* monoclinic C13H6O4S5 (Cm): r2SCAN+rVV10 E_above_hull 331 meV/atom, cohesive energy 5.12 eV per atom, D_calc 1.77 g/cm3
* monoclinic YRbTe2O8 (C2/c): r2SCAN formation energy per atom -1.86 eV per atom
* monoclinic ZnAu6Zr2 (C2/m): r2SCAN N(EF) with SOC 0.36 per eV per atom
* monoclinic TiIn2BaF8 (P2/m): r2SCAN Eg (r2SCAN, no SOC) 1.69 eV
* tetragonal YCeO2I2 (P4mm): r2SCAN+rVV10 conduction-band effective mass 2.60 mₑ
* tetragonal Au4MnMg3 (P4/mmm): r2SCAN magnetic moment 0.54 μ_B/atom
* Ga4TiO8 (C2/m): r2SCAN principal EFG component Vzz at the Ti site -5.13 ×10²¹ V/m², Ti quadrupolar asymmetry parameter ηQ 0.54, magnitude of e²qQ/h at the Ti site 30.7 MHz, highest zero-field quadrupole resonance frequency of the Ti nuclei 6.37 MHz
* trigonal AlPdNiLa (P-3m1): r2SCAN average partial charge on lanthanum by Bader partitioning 1.46 e, average partial charge on nickel by Bader partitioning -1.29 e, average partial charge on palladium by Bader partitioning -1.51 e, average partial charge on aluminum by Bader partitioning 1.35 e